formula  theory  ideal work of separation (W_sep) [J/m^2]  minimum atom–atom distance between film and substrate [Å]  interface dipole [eV]
cubic GaP(110) deposited on ilmenite-type CaSnO₃(011̄2)  r²SCAN+rVV10  1.23  1.91  1.76